Formula	Space group	Theory	Resistivity times mean free path along worst axis [×10⁻¹⁶ Ω m²]
Ru-Pd-Al compound RuPdAl2	P4/mmm	DFT (r2SCAN)	18.8